First-principles data

Calculations on CaAu2 (P63/mmc) with r²SCAN (remark: metallic, and in good metals electrons carry most of the heat) yield a Pugh's ductility index (B/G) of 5.42, a longitudinal acoustic velocity of 2.83 km/s, a shear-wave speed cs of 1.09 km/s, a mean sound velocity vm of 1.24 km/s, a Debye temperature of 130 K and a lower limit of lattice thermal conductivity of 0.35 W/mK.
With r²SCAN, we obtain for Co₂AsP (P2₁/m) a second-order elastic constant C11 of 328 GPa, a second-order elastic constant C12 of 127 GPa, a second-order elastic constant C13 of 116 GPa, a second-order elastic constant C22 of 298 GPa, a second-order elastic constant C23 of 116 GPa and a second-order elastic constant C33 of 260 GPa.
Calculations on Ga₃V₁₂As (Pmmm) with r²SCAN yield a number of electrons in occupied 3d states per V atom of 4.0, a barycentre of the filled part of the V 3d band referenced to the Fermi energy of -1.50 eV, a number of electrons in occupied 4s states per Ga atom of 1.2, a barycentre of the filled part of the Ga 4s band referenced to the Fermi energy of -7.32 eV, a number of electrons in occupied 4p states per Ga atom of 2.8 and a barycentre of the filled part of the Ga 4p band referenced to the Fermi energy of -2.81 eV.
Calculations on GaInBr₂ (P2₁/m) with r2SCAN+rVV10 shifted to the HSE06 gap yield a long-wavelength refractive index of 2.73, an ε∞ of 7.43, a refractive index at a wavelength of 589 nm of 3.16, a zero-frequency electronic birefringence Δn(0) of 0.234, a double refraction for 589 nm light of 0.435 and an absorption threshold for vertical transitions at α = 1 μm⁻¹ of 1.79 eV.
With r²SCAN, we obtain for Zn₃Zr₂Sc₃ (Immm) a mean Bader basin volume V_Bader of Sc of 12.7 Å^3, a mean Bader basin volume V_Bader of Zr of 23.5 Å^3 and a mean Bader basin volume V_Bader of Zn of 24.4 Å^3.
Calculations on ZnNiHf₂ (P4/mmm) with r²SCAN yield an average Bader charge of Hf of 1.24 e, an average Bader charge of Ni of -1.38 e and an average Bader charge of Zn of -1.09 e.
Calculations on CaTa3S6 (P63/mcm) with r²SCAN yield a lightness (L*) of 63, an a* value of 2, a b* (CIELAB color) of -8 and a CIELAB chroma C* of 8.
Calculations on cuspidine-type Ga₂La₄O₉ with r2SCAN shifted to the HSE06 gap yield a refractive index n for 589 nm light polarised at 35° to the c axis of 1.91, a refractive index at 589 nm for light polarized at 54° to a of 1.92 and a refractive index along the b axis at 589 nm of 1.92.